DFT results

1. the gas-phase protolysis SiHCl3 + HBr → SiHBrCl2 + HCl: ωB97M-V//ωB97X-D3(BJ) Eckart tunneling correction factor for the highest transition state at 100 °C 1.1, Eckart tunneling correction factor for the highest transition state at 200 °C 1.1, Eckart tunneling correction factor for the highest transition state at 300 °C 1, Eckart tunneling correction factor for the highest transition state at 400 °C 1
2. amorphous In-Ga oxide (In:Ga = 2:1), O atom (bonded to 1 In and 2 Ga; 2.95 Å from the defect) at interstitial H (charge +1; as a hydroxyl; nearest metals Ga at 2.3 Å, In at 2.4 Å, Ga at 2.6 Å, In at 3.0 Å and In at 3.4 Å): HSE06 on r²SCAN geometries (remark: such values missed their lab check; a learned potential made the glass) ¹⁷O quadrupolar coupling constant C_Q 5.76 MHz
3. atomic Si adsorbed on Si-terminated IrSi(011) (axes b < a < c) precovered with 12.7 Si per nm², 1.57 nm² surface supercell: r²SCAN+rVV10//rev-vdW-DF2 (remark: the same calculation in rev-vdW-DF2 missed its lab check on clean surfaces; the surface itself rearranges) E_f (vs. SiH4(g), H2(g)) -0.37 eV, weakening of adsorption relative to the clean surface (positive if weaker) 0.30 eV
4. metal-ferroelectric-metal stack of (111)-oriented Pca2_1 Hf0.5Zr0.5O2 and Pt(111) electrodes at zero bias, 6 cation planes thick, ordered alloy, fcc Pt strained to fit the film, abrupt single-domain model, polarization counted from cubic fluorite, with 1 O removed for each outermost cation at its top interface, polarized away from the top interface: RPBE on r²SCAN+rVV10 geometries (remark: not checked against measurements; an electrode reconstructed in the reference capacitor) top-interface CBO shift from the stoichiometric-interface value -0.69 eV
5. Hf on Si's site near the interface of monoclinic HfO2(001) on amorphous SiO2, 0.9 Å from interface 2 in a-SiO2, coordinated by 4 O: HISS (remark: one site in one model; the same calculation in HSE06 missed its lab check) height of the 0/-1 charge-state transition level above the valence band maximum of monoclinic HfO2 6.25 eV
6. Cu_5 on F-terminated TiN(111), F filling every site of the next N layer, most stable configuration found, no reaction with the surface: DFT (PBEsol) (remark: the same calculation in r2SCAN+rVV10 missed its lab check; the intact adatom is only metastable; a cluster changed between flat and heaped in this method; an idealized termination; the flat form isn't level) average adatom–adatom binding energy per atom of the cluster, isolated-adatom reference (positive = attractive) 1.85 eV, energy required to detach a single atom from the cluster onto the bare surface as an isolated adatom 2.43 eV
7. clean (110) facet of RuAl, ordered monolayer of the carboxylic acid C12H24O2 (R-COOH → RCOO* + ½ H2, R = undecyl), packing density 3.19 molecules/nm², 2 per supercell: BEEF-vdW on rev-vdW-DF2 geometries (remark: this kind of calculation missed its lab check; r2SCAN+rVV10's magnetism here may be an artefact; such changes were mostly too negative) overlayer-induced change in work function ΔW -1.06 eV
8. a-InGaZnO (In:Ga:Zn = 5:1:6), Zn atom (bonded to 4 O; 3.05 Å from the defect) at an O vacancy holding one H (charge +1; as H on metal; the missing O was bonded to 2 In and 2 Zn; nearest metals Zn at 1.7 Å, In at 2.0 Å, In at 2.6 Å, Zn at 2.8 Å and Zn at 3.0 Å): r2SCAN meta-GGA (remark: such values missed their lab check; a learned potential made the glass) QCC C_Q for Zn-67 13.4 MHz, EFG asymmetry parameter η 0.20
9. β-Si3N4(0001) with 6.0 surface NH2 and 6.0 surface NH species per square nanometre, reaction N-SiH(NMe2)2* + NH2 → N-SiH(NH2)(NMe2)* + NMe2 (ligand's substitution by a radical; following N-H* + SiH(NMe2)3 → N-SiH(NMe2)2* + HNMe2; the grafted Si is bonded to one NH of the surface), surface cell area 1.50 nm²: RPBE//r²SCAN+rVV10 (remark: not checked against measurements; a barrierless path may exist; an electron probably moves on adsorption; the surface has already gained unpaired spins) activation energy with respect to the adsorbed reactant 0.45 eV
10. SiO2(101) surface (α-cristobalite) bearing 4.9 OH/nm² as single silanols, reaction O-Sb(OEt)2* + H2O → O-Sb(OH)(OEt)* + EtOH (co-reactant's ligand exchange; following O-H* + Sb(OEt)3 → O-Sb(OEt)2* + EtOH; the grafted Sb is bonded to one O of the surface), surface cell area 1.63 nm²: ωB97M-V//r²SCAN+rVV10 (remark: r2SCAN+rVV10 missed its lab check on barriers) activation energy with respect to the adsorbed reactant 0.99 eV, apparent activation energy (TS relative to the separated reactants) 0.27 eV, energy barrier of the reverse surface reaction, from adsorbed products 0.11 eV, overall energy barrier including desorption (largest rise from any state to a later one) 1.00 eV
11. bare a-Al2O3, Cl atom (bonded to Al, and to Al of the surface; Cl-Al 2.61 Å, Cl-surface Al 2.18 Å) of intact adsorbed AlCl3, adsorbate coverage of 0.90 per nm²: HSE06 ΔSCF on r²SCAN+rVV10 geometries (remark: its lab check passed, but had no case like this; one small patch, and a learned potential made the glass; partly dissociated, with a bond stretched by over 18%; a bond of the surface opens) Cl 2p3/2 BE (vs. E_vac of the adsorbate-free surface, one-point calibration to experiment) 205.50 eV
12. hexagonal TaN (P-6m2, #187), migration of the phosphorus interstitial, stable configuration: substitutional P on the N sublattice plus the ejected N atom: r2SCAN meta-GGA (remark: not checked against measurements; the small cell strains the interstitial, raising its energy; the small cell strains the saddle, raising its energy; a lower path may have been missed) activation barrier for 3D migration neglecting zero-point vibrational energy 5.71 eV, ZPE-corrected migration barrier for 3D diffusion 5.69 eV
13. cristobalite-like GeSe2 (I-42d), B on Se's site: DD-RSH-CAM (remark: a charge may not be stable) zero-phonon line energy E_ZPL for capture of a hole by the defect with charge -2 2.27 eV, relaxation energy E_rel (hole capture, initial charge -2) 0.57 eV, vertical emission energy for radiative hole capture by the -2 state 1.69 eV, free-to-bound emission linewidth at 300 K (hole capture in charge state -2) 0.41 eV
14. bare AlN(10-10), ordered monolayer of the sulfonic acid C10H5F17O3S (R-SO3H → RSO3* + H*, R = 1H,1H,2H,2H-perfluorodecyl, H* on a surface anion), 3.24 molecules per nm², 1 per cell: BEEF-vdW on rev-vdW-DF2 geometries (remark: not checked against measurements) SAM formation energy per molecule vs the unfunctionalized surface and gas-phase precursor (negative if exothermic) -5.65 eV
15. the gas-phase protolysis SiHCl2OH + H2O → SiCl2(OH)2 + H2: transition-state theory with Eckart tunneling on ωB97M-V//ωB97X-D3(BJ) (remark: this method missed its lab check on rates) log10 of the per-collision reaction probability at 100 °C in the high-pressure limit -22.6, log10 of the per-collision reaction probability at 200 °C in the high-pressure limit -19.0, log10 of the per-collision reaction probability at 300 °C in the high-pressure limit -16.6, log10 of the per-collision reaction probability at 400 °C in the high-pressure limit -14.8
16. Ru(0001), with a full layer of H in fcc hollows, I atom (in a molecule with no bond to the surface; bonded to Hf; one of 4 alike) of intact adsorbed HfI4, coverage 0.99 per nm²: r²SCAN on r²SCAN+rVV10 geometries I Bader charge (ground state) -0.47 e